Calculated properties

- amino-functionalized HfO₂(001) (monoclinic phase, μ-NH₂ coverage 3.8/nm², μ-OH coverage 3.8/nm²), reaction O-H* + HfCl4 → O-HfCl3* + HCl at a full inhibitor layer of butanethiol (bound by BuSH + NH2* → C4H9S* + NH3; 3.8 per nm²), less one molecule per cell,, cell footprint 1.06 nm², gas pressure set to 10 Pa: transition-state theory on HSE06-D3(BJ)//r2SCAN+rVV10 (remark: not checked against measurements; no saddle was found; the products lie above the transition state; the slab has a lower form; with estimated vibrations) base-10 logarithm of the reactive sticking coefficient, 250 °C 0.0
- clean (0001) facet of Co, reaction RuCpEt(CO)2 → Ru(C5H5)Et(CO)* + CO* (RuCpEt(CO)2 = dicarbonyl(cyclopentadienyl)(ethyl)ruthenium), supercell area of 0.84 nm²: r2SCAN+rVV10 (remark: not checked against measurements) annealed-surface reaction energy, separated reactants to adsorbed products -2.75 eV
- (0001)-oriented wurtzite ZnO with a hydroxyl-terminated surface carrying 5.6 bridged OH groups/nm², reaction [C6H5N]H* + Hf(NMe2)4 → [C6H5N]Hf(NMe2)3* + HNMe2 (Hf(NMe2)4 = tetrakis(dimethylamido)hafnium) at a full inhibitor layer of aniline (bound by aniline + OH* → C6H6N* + H2O; 4.9 per nm²), cell footprint 1.44 nm², gas pressure set to 10 Pa: transition-state theory on rev-vdW-DF2//r2SCAN+rVV10 (remark: not checked against measurements; from a constrained structure, not a true saddle; the polar slab has an unscreened field; with estimated vibrations) log10 k_fwd (k_fwd in s⁻¹, adsorbed reactant) at 250 °C -66.2
- Si(100)-2×1 fully covered by H–Si–Si–OH dimers with the same orientation along the row, reaction O-H* + Ru(tmm)(CO)3 → O-Ru(CO)3(tmm·H)* (Ru(tmm)(CO)3 = tricarbonyl(trimethylenemethane)ruthenium) at a full inhibitor layer of (dimethylamino)trimethylsilane (bound by SiMe3(NMe2) + H* → SiC3H9* + C2H7N; 3.4 per nm²), less one molecule per cell,, supercell area of 1.18 nm²: optB88-vdW//r2SCAN+rVV10 (remark: not checked against measurements) transition-state energy relative to the separated reactants 0.64 eV, activation energy E_a referenced to the adsorbed state 1.61 eV, E_TS(inhibited) − E_TS(uninhibited), each at its best site 0.37 eV, ΔE, separated reactants → adsorbed products -0.10 eV
- clean Ge(100)-p(2×2) with buckled dimers, reaction Si3H8 → Si2H5* + SiH3*, cell footprint 1.28 nm², gas pressure set to 10 Pa: transition-state theory on optB88-vdW//r2SCAN+rVV10 (remark: r2SCAN+rVV10 missed its lab check on sticking probabilities; a lower path may exist; with estimated vibrations) log10 of the site-normalised net rate (s⁻¹) at 150 °C, parallel reactions not considered -4.2, log10 of the site-normalised net rate (s⁻¹) at 250 °C, parallel reactions not considered -3.6, log10 of the site-normalised net rate (s⁻¹) at 350 °C, parallel reactions not considered -3.1, log10 of the site-normalised net rate (s⁻¹) at 450 °C, parallel reactions not considered -2.8
- clean (0001) facet of Ru, reaction HfCp(NMe2)3 → Hf(C5H5)(NMe2)2* + NMe2* (HfCp(NMe2)3 = (cyclopentadienyl)tris(dimethylamido)hafnium) at a full inhibitor layer of butyltrihydroxysilane (bound by Si(nBu)(OH)3 → SiC4H11O3* + ½ H2; 5.1 per nm²), supercell area of 1.57 nm²: rev-vdW-DF2//r2SCAN+rVV10 (remark: not checked against measurements; a surface atom is drawn up, over an unknown barrier; from a constrained structure, not a true saddle) transition-state energy relative to the separated reactants 5.31 eV, activation energy E_a referenced to the adsorbed state 5.96 eV, E_TS(inhibited) − E_TS(uninhibited), each at its best site 7.09 eV
- amorphous WO3 with 4.1 OH per nm² (a model of tungsten's native oxide), carrying the product of O-H* + RuCp2 → O-Ru(C5H5)* + CpH, H2 adsorbed, cell footprint 1.46 nm², gas pressure set to 10 Pa: transition-state theory on rev-vdW-DF2//r2SCAN+rVV10 (remark: not checked against measurements; one patch of a glass that a learned potential made; the precursor's own reaction is doubtful) log10(equilibrium coverage) of the molecularly adsorbed species at 250 °C, as a fraction of sites and with reactions neglected -7.0
- clean (110) facet of W, reaction C11H26NSi* + H2O → C11H27NOSi + H* at a full inhibitor layer of (dimethylamino)dimethyl(octyl)silane (bound by SiMe2(nOct)(NMe2) → SiC11H26N* + CH3*; 1.3 per nm²), supercell area of 1.48 nm²: rev-vdW-DF2//r2SCAN+rVV10 (remark: r2SCAN+rVV10 missed its lab check on layers' densities and losses; crowded by its periodic images; the adsorbed and transition states count from slightly different forms of the surface; the reference surface relaxed to a lower form) activation energy E_a referenced to the adsorbed state 1.34 eV
- SiO₂ (amorphous, 4.1 surface F per nm²), reaction Ru(PhEt)(Et-chd) → Ru(PhEt)* + Et-chd (Ru(PhEt)(Et-chd) = (1-ethyl-1,4-cyclohexadiene)(ethylbenzene)ruthenium), cell footprint 1.45 nm², gas pressure set to 10 Pa: transition-state theory on HSE06-D3(BJ)//r2SCAN+rVV10 (remark: r2SCAN+rVV10 missed its lab check on sticking probabilities; a higher saddle may lie on the way; a lower path may exist; a structure isn't fully relaxed; an unconfirmed saddle; an upper limit; crowded by its periodic images; one patch of a glass that a learned potential made; the slab has a lower form) Arrhenius activation energy referenced to the adsorbed state at 250 °C 1.99 eV, log10 k_fwd (k_fwd in s⁻¹, adsorbed reactant) at 250 °C -5.3
- clean (110) facet of Mo, dimethylbis(methylcyclopentadienyl)hafnium adsorbed, supercell area of 1.12 nm²: r2SCAN+rVV10 (remark: the adsorbed molecule has a nearly broken bond) molecular adsorption energy (negative if bound) -2.43 eV
- amorphous Ta₂O₅ with 4.7 OH/nm², reaction O-[C5H13O2Si]* + MoCl5 → O-MoCl4* + [C5H13O2Si]Cl at a full inhibitor layer of trimethoxy(propyl)silane (bound by Si(nPr)(OMe)3 + H* → SiC5H13O2* + CH4O; 1.6 per nm²), less one molecule per cell,, cell footprint 1.27 nm², gas pressure set to 10 Pa: transition-state theory on optB88-vdW//r2SCAN+rVV10 (remark: not checked against measurements; a higher saddle may lie on the way; from a constrained structure, not a true saddle; one patch of a glass that a learned potential made; other bonds change too; the slab has a lower form; with estimated vibrations) log10 of the site-normalised net rate (s⁻¹) at 250 °C, parallel reactions not considered -16.7, log10 of the site-normalised net rate (s⁻¹) at 400 °C, parallel reactions not considered -12.8, log10 of the site-normalised net rate (s⁻¹) at 550 °C, parallel reactions not considered -10.6
- bare Ta(110), reaction MoCl5 → MoCl4* + Cl* at a full inhibitor layer of aniline (bound by aniline → C6H6N* + ½ H2; 2.4 per nm²), less one molecule per cell,, 1.23 nm² cell, gas at 10 Pa: transition-state theory on optB88-vdW//r2SCAN+rVV10 (remark: not checked against measurements; its electronic state is in doubt; with estimated vibrations) log10 k_fwd (k_fwd in s⁻¹, adsorbed reactant) at 400 °C 10.2
- bare TiN(100), MoCl5 adsorbed on a full inhibitor layer of diethyl disulfide (bound by Et2S2 → 2 C2H5S*; 2.8 per nm²), less one molecule per cell,, 1.78 nm² cell: rev-vdW-DF2//r2SCAN+rVV10 (remark: not checked against measurements; the adsorbed precursor is ionized, so this holds only at about one per cell) molecular adsorption energy (negative if bound) -1.45 eV
- amorphous Al₂O₃ with 7.2 OH/nm², reaction C7H5O2* + H* → PhCOOH at a full inhibitor layer of benzoic acid (bound by PhCOOH + OH* → C7H5O2* + H2O; 4.5 per nm²), supercell area of 1.11 nm²: transition-state theory on HSE06-D3(BJ)//r2SCAN+rVV10 (remark: r2SCAN+rVV10 missed its lab check on layers' densities and losses; one patch of a glass that a learned potential made; the saddle may be that of another motion; the slab has a lower form) log10 of the site-normalised net rate (s⁻¹) at 150 °C, parallel reactions not considered -1.8, log10 of the site-normalised net rate (s⁻¹) at 250 °C, parallel reactions not considered 1.1, log10 of the site-normalised net rate (s⁻¹) at 350 °C, parallel reactions not considered 3.1, log10 of the site-normalised net rate (s⁻¹) at 450 °C, parallel reactions not considered 4.5
- clean (111) facet of Cu, reaction HfCp(NMe2)3 → Hf(C5H5)(NMe2)2* + NMe2* (HfCp(NMe2)3 = (cyclopentadienyl)tris(dimethylamido)hafnium) at a full inhibitor layer of butyltrihydroxysilane (bound by Si(nBu)(OH)3 → SiC4H11O3* + ½ H2; 5.4 per nm²), cell footprint 1.48 nm², gas pressure set to 10 Pa: transition-state theory on rev-vdW-DF2//r2SCAN+rVV10 (remark: not checked against measurements; a surface atom is drawn up, over an unknown barrier; from a constrained structure, not a true saddle; its electronic state is in doubt; the final products' energy is unknown; the reference layer relaxed to a lower form; with estimated vibrations) log10 of the site-normalised net rate (s⁻¹) at 150 °C, parallel reactions not considered -41.3, log10 of the site-normalised net rate (s⁻¹) at 250 °C, parallel reactions not considered -34.5, log10 of the site-normalised net rate (s⁻¹) at 350 °C, parallel reactions not considered -29.8
- (2×1)-reconstructed Si₀.₅Ge₀.₅(100) with each dimer atom capped by one H, reaction Si-H* + Hf(NMe2)4 → Si-NMe2* + HfH(NMe2)3 (Hf(NMe2)4 = tetrakis(dimethylamido)hafnium), supercell area of 1.22 nm²: HSE06-D3(BJ)//r2SCAN+rVV10 (remark: r2SCAN+rVV10 missed its lab check on barriers; an approximate top, which may be no true saddle; one random arrangement of the alloy) activation energy E_a referenced to the adsorbed state 0.74 eV, transition-state energy relative to the separated reactants -0.09 eV
- clean (111) facet of Pt, reaction Ru(tmm)(CO)3 → Ru(tmm)(CO)2* + CO* (Ru(tmm)(CO)3 = tricarbonyl(trimethylenemethane)ruthenium) at a full inhibitor layer of acetic acid (bound by AcOH → C2H3O2* + ½ H2; 7.2 per nm²), less one molecule per cell,, supercell area of 1.67 nm²: optB88-vdW//r2SCAN+rVV10 (remark: not checked against measurements; a higher saddle may lie on the way; a surface atom is drawn up, over an unknown barrier; from a constrained structure, not a true saddle; includes a rearrangement of the surface; the inhibitors move aside, over an unknown barrier; the top is only an upper limit; the top may be a constrained point on the way into the layer) transition-state energy relative to the separated reactants 1.95 eV, E_TS(inhibited) − E_TS(uninhibited), each at its best site 4.98 eV
- OH-terminated a-MoO₃ (4.1 OH/nm²) as a model for molybdenum native oxide, reaction O-H* + Ru(EtCp)2 → O-Ru(EtCp)* + EtCpH (Ru(EtCp)2 = bis(ethylcyclopentadienyl)ruthenium) at a full inhibitor layer of (dimethylamino)trimethylsilane (bound by SiMe3(NMe2) + H* → SiC3H9* + C2H7N; 2.7 per nm²), cell footprint 1.46 nm², gas pressure set to 10 Pa: transition-state theory on r2SCAN+rVV10 (remark: not checked against measurements; a surface atom is drawn up, over an unknown barrier; an unconfirmed saddle; one patch of a glass that a learned potential made; with estimated vibrations) log10(A / s⁻¹) for the reaction from the adsorbed state at 250 °C 13.2
- Mo(110) (bare) vs. GaN(0001) (top Ga atoms: 75% OH, 25% H₂O), initial uptake of MoO2Cl2 with no inhibitor, at 10 Pa precursor: transition-state theory on rev-vdW-DF2//r2SCAN+rVV10 (no better than guessing on published processes) (remark: this method missed its lab check on sticking probabilities; first steps on ideal surfaces, not a film's selectivity; the limits are for a further step that takes 1 s or no time; the slab has a lower form; this approach missed its lab check on selectivity; uptake on GaN may be too low; uptake on Mo(110) may be too high) log10 uptake-rate ratio, Mo(110) over GaN, at 250 °C (lower bound) 2.3, log10 uptake-rate ratio, Mo(110) over GaN, at 400 °C (lower bound) 3.3, log10 uptake-rate ratio, Mo(110) over GaN, at 550 °C (lower bound) 3.9, upper limit of log10(R_Mo(110)/R_GaN) for uptake at 250 °C 5.2, upper limit of log10(R_Mo(110)/R_GaN) for uptake at 400 °C 5.6, upper limit of log10(R_Mo(110)/R_GaN) for uptake at 550 °C 5.8
- wurtzite CoO(0001) with 5.7 bridging OH per nm² (a model of native cobalt oxide), (1-ethyl-1,4-cyclohexadiene)(ethylbenzene)ruthenium adsorbed, supercell area of 1.40 nm²: transition-state theory on optB88-vdW//r2SCAN+rVV10 (remark: not checked against measurements; crowded by its periodic images; this method nearly closes the oxide's gap) E_a(molecular desorption, 250 °C) in the Arrhenius rate law 1.06 eV, log10 of the rate constant for non-dissociative desorption in s⁻¹ at 150 °C 5.8, log10 of the rate constant for non-dissociative desorption in s⁻¹ at 250 °C 8.2, log10 of the rate constant for non-dissociative desorption in s⁻¹ at 350 °C 9.9, log10 of the rate constant for non-dissociative desorption in s⁻¹ at 450 °C 11.0
- bare RuO₂(110) surface, reaction HfCl4 → HfCl3* + Cl* at a full inhibitor layer of aniline (bound by aniline → C6H6N* + H*; 1.7 per nm²), supercell area of 1.18 nm²: rev-vdW-DF2//r2SCAN+rVV10 (remark: not checked against measurements; an unconfirmed saddle; its electronic state is in doubt; r2SCAN+rVV10's magnetism here may be an artefact; the inhibitors move aside, over an unknown barrier) transition-state energy relative to the separated reactants -2.60 eV, activation energy E_a referenced to the adsorbed state -0.05 eV, E_TS(inhibited) − E_TS(uninhibited), each at its best site 0.38 eV
- hydroxylated hexagonal La2O3(0001), with 10.0 OH per nm², reaction Ru(tmm)(CO)3 → RuC7H6O3* (in which the surface's O-H bond parts; Ru(tmm)(CO)3 = tricarbonyl(trimethylenemethane)ruthenium) at a full inhibitor layer of butanethiol (bound by BuSH + OH* → C4H9S* + H2O; 5.8 per nm²), less one molecule per cell,, 1.20 nm² cell, gas at 10 Pa: transition-state theory on ωB97M-V//r2SCAN+rVV10 (remark: not checked against measurements; a higher saddle may lie on the way; an unconfirmed saddle; the slab has a lower form; the surface has many forms, and lower ones may exist; with estimated vibrations) Arrhenius activation energy referenced to the adsorbed state at 250 °C 2.36 eV, log10 k_fwd (k_fwd in s⁻¹, adsorbed reactant) at 250 °C -10.5, base-10 logarithm of the per-site forward rate in s⁻¹ at 250 °C, assuming no reverse reaction -18.3
- AlN(0001), with NH2 on three in four of the top Al atoms and NH3 on the rest, carrying the product of N-H* + MoO2(acac)2 → N-MoO(OH)(acac)2*, reaction MoO(OH)(acac)2* + H2 → (MoO(OH)(acac)2·H2)* (with its H-H bond parted), supercell area of 1.00 nm²: r2SCAN+rVV10 (remark: its electronic state is in doubt; the path was followed in a higher electronic state; the polar slab has an unscreened field; the precursor's own reaction is doubtful; the reference surface relaxed to a lower form) length of the new H-O bond in the product (shorter of two) 0.97 Å, length of the new H-O bond in the product (longer of two) 0.97 Å
- hydroxylated m-ZrO₂(1̄11) with 4.5 bridging OH/nm², tricarbonyl(trimethylenemethane)ruthenium adsorbed on a full inhibitor layer of ethanol (bound by EtOH + OH* → C2H5O* + H2O; 4.5 per nm²), supercell area of 1.33 nm²: transition-state theory on optB88-vdW//r2SCAN+rVV10 (remark: not checked against measurements; with estimated vibrations) E_a(molecular desorption, 250 °C) in the Arrhenius rate law 0.62 eV, log10 of the rate constant for non-dissociative desorption in s⁻¹ at 150 °C 10.4, log10 of the rate constant for non-dissociative desorption in s⁻¹ at 250 °C 11.8, log10 of the rate constant for non-dissociative desorption in s⁻¹ at 350 °C 12.8